Within PBEsol, cubic Ba2ZrTaO6 (Fm-3m) (remark: without LO-TO splitting) is found to have a highest zone-center phonon of 769 cm-1. Within r2SCAN, hexagonal Mg2CoAl3 (P63/mmc) is found to have a calculated band gap of 0.00 eV. monoclinic AuBO2 (Cc) was studied in HSE06, where its calculated smallest direct gap equals 2.412 eV. Within rVV10, rhombohedral In3GaSe2S2 (R3m) (-1.5% [11-20] uniaxial strain) is found to have a volume of 27.4 Å³/atom. Within HSE06, hexagonal RbBeP (P-6m2) is found to have a calculated band gap of 1.69 eV. Within TPSS, trigonal ZrTiSnSe6 (P3m1) (remark: doubtful: it includes the strain energy of another functional's geometry) is found to have a formation energy of -0.96 eV/atom. Within r2SCANh, tetragonal In3Ga2As5 (I-4m2) (fixed In3Ga2P5 cell) is found to have a calculated smallest direct gap of 1.352 eV. monoclinic SnTiO3 (P21/m) was studied in r2SCAN, where its density equals 4.913 g/cm³, its mean distance to the nearest neighbour equals 1.887 Å, its lattice constant a equals 6.260 Å, its lattice constant b equals 3.670 Å, its lattice constant c equals 6.772 Å and its β of the conventional cell equals 111.2 °. Within PBEsol, Ca4ZnIn (P4/mmm) is found to have a density of states within about 0.2 eV of the Fermi level of 0.749 states/eV per atom, a shear modulus (Hill average) of 17.45 GPa, a Young's modulus (Hill average) of 43.06 GPa, an elastic constant C11 of 51.58 GPa, an elastic constant C12 of 10.90 GPa and an elastic constant C13 of 21.22 GPa. rhombohedral In4N3Sb (R3m) was studied in r2SCAN, where its density equals 6.494 g/cm³, its mean distance to the nearest neighbour equals 2.244 Å, its lattice constant a equals 3.471 Å, its lattice constant c equals 45.81 Å and its mean distance from the N site to its 4 nearest neighbours equals 2.153 Å. Within HSE06, trigonal HfMoSi2C4 (P3m1) is found to have a density of states within about 0.2 eV of the Fermi level of 0.265 states/eV per atom. orthorhombic Al5P4As (Imm2) was studied in PET-MAD-S 1.6 (machine-learned potential) (remark: without LO-TO splitting), where its highest zone-center phonon equals 453 cm-1.